First-principles data

Ti2Mo2CN3 (P3m1), -1.5% axial strain in the [0001] direction; optB88-vdW (remark: doubtful); density of states within about 0.2 eV of the Fermi level 0.625 states/eV per atom; spin polarisation near the Fermi level -9.98 %; largest spin moment on one atom 0.461 μB
Cd2WMoO8 (P2), -1.2% axial strain in the [001] direction; PBE+rVV10L; volume 13 Å³/atom
HfNbCN (R3m); revTPSS (remark: doubtful: it includes the strain energy of another functional's geometry); formation energy -1.2 eV/atom
TaW2CN2 (P3m1); MACE-MPA-0 (machine-learned potential); shear modulus (Hill average) 115.1 GPa; Young's modulus (Hill average) 307.8 GPa; elastic constant C11 500.7 GPa; elastic constant C12 231.1 GPa; elastic constant C13 207.3 GPa; elastic constant C33 547.4 GPa